Crystal  Symmetry  System  Method  Result
TaSi3C4  Amm2  neutral Si vacancy (site 1 of 2), 32-atom cell, from the pure elements  r²SCAN  formation energy 2.39 eV
Ti3MoZn2  Cmmm  -  r²SCAN  bulk modulus 136 GPa
Zn<sub>2</sub>SnSi<sub>2</sub>O<sub>8</sub>  C2/m, No. 12  neutral Sn antisite on the Zn site, 26-atom cell  PBEsol+D3(BJ)  calculated widest gap near the Fermi level 0.860 eV; calculated gap between filled and empty levels 0.860 eV
SrPd<sub>2</sub>Au<sub>4</sub>  I4/mmm, No. 139  (100) surface, 3.5 Å film  r2SCAN+SOC  work function 5.38 eV